Simulation summary

(0001)-oriented Si2AsP surface (space group #160) by r²SCAN+rVV10 => γ_surf 0.1 J/m^2
B2O3 (space group Pbcn), (120) surface by DFT-r2SCAN => γ_surf 0.6 J/m^2 [lab value: B2O3 (phase not stated): mean surface energy 0.096 J/m² (solid)]
yttrium sesquioxide (Y2O3) (space group #167), (01-12) face by DFT-r2SCAN => γ_surf 1.2 J/m^2 [lab value: Y2O3 (cubic, Ia-3): mean surface energy 1.66 J/m² (surface enthalpy)]
Hf-Ti-Nb-Mo compound HfTi2Nb6Mo (space group #166), (10-17) face by DFT-r2SCAN => γ_surf 2.2 J/m^2
Au-Zn compound AuZn2 (space group #139), (211) face by DFT-r2SCAN => γ_surf 0.8 J/m^2
Rb-Ga-Al-Sn compound Rb2GaAlSn4 (space group #122), (001) face by DFT-r2SCAN (remark: may be polar) => γ_surf 0.5 J/m^2
Ra-Hg compound RaHg (space group #63), (101) face by DFT-r2SCAN => γ_surf 0.4 J/m^2
molybdenum tetraboride (MoB4) (space group #166), (01-12) face by r²SCAN+rVV10 => γ_surf 3.1 J/m^2
HgTi2O5 (space group P-1), (1-11) surface by DFT-r2SCAN => γ_surf 0.7 J/m^2
GeBr2 (space group P42/mnm), (101) surface by DFT-r2SCAN => γ_surf 0.0 J/m^2
(31-1)-oriented Cd2Sn2SbP3 surface (space group #5) by r²SCAN+rVV10 (remark: may be polar) => γ_surf 0.7 J/m^2
Cs2AgGaBr4Cl2 (space group I4/mmm), (114) surface by r²SCAN+rVV10 (remark: perhaps lowered by a distortion) => γ_surf 0.2 J/m^2
(116)-oriented AgCdAuGeTe4 surface (space group #82) by DFT-r2SCAN => γ_surf 0.3 J/m^2
Lu3O4F (space group C2/m), (001) surface by DFT-r2SCAN => γ_surf 0.4 J/m^2
titanium indium oxide (Ti3InO) (space group #63), (011) face by DFT-r2SCAN => γ_surf 1.8 J/m^2
iridium monoboride (IrB) (space group #187), (10-10) face by DFT-r2SCAN => γ_surf 2.0 J/m^2
Cu2HgSiTe2S2 (space group C2), (100) surface by DFT-r2SCAN => γ_surf 0.3 J/m^2
(110)-oriented Li2GeAs2 surface (space group #43) by r²SCAN+rVV10 (remark: perhaps lowered by a distortion) => γ_surf 0.8 J/m^2
Sr-La-Pt compound Sr4LaPt2 (space group #15), (100) face by DFT-r2SCAN => γ_surf 0.4 J/m^2
BaNi2P8 (space group Imm2), (011) surface, no spin by DFT-r2SCAN => γ_surf 0.3 J/m^2
Cu2Be9SnTe12 (space group P-42m), (103) surface by DFT-r2SCAN => γ_surf 0.8 J/m^2
Hg2As3P (space group Pc), (010) surface by DFT-r2SCAN => γ_surf 0.4 J/m^2
vanadium hemicarbide (V2C) (space group #164), (01-13) face by DFT-r2SCAN => γ_surf 3.0 J/m^2
sodium tungsten oxide (Na3W2O7) (space group #36), (100) face by r²SCAN+rVV10 => γ_surf 0.6 J/m^2
lead zirconium sulfide (PbZrS3) (space group #62), (010) face by r²SCAN+rVV10 => γ_surf 0.6 J/m^2
hafnium zirconium iridium antimonide (HfZrIr2Sb2) (space group #115), (112) face by DFT-r2SCAN => γ_surf 1.8 J/m^2
platinum indium arsenide (Pt2In2As) (space group #156), (01-12) face by DFT-r2SCAN (remark: perhaps lowered by a distortion) => γ_surf 0.5 J/m^2
Y3CNS (space group P3m1), (01-12) surface by DFT-r2SCAN => γ_surf 0.9 J/m^2
(2-11)-oriented Y2AgBiAl2Ti2O12 surface (space group #1) by DFT-r2SCAN => γ_surf 1.3 J/m^2
(110)-oriented Tl2PdAs4Se6S2 surface (space group #12) by r²SCAN+rVV10 => γ_surf 0.2 J/m^2
potassium lead thorium fluoride (K3Pb5ThF17) (space group #6), (12-1) face by DFT-r2SCAN => γ_surf 0.4 J/m^2
(001)-oriented Cs2RbTa3O6(BO3)2 surface (space group #38) by DFT-r2SCAN => γ_surf 0.6 J/m^2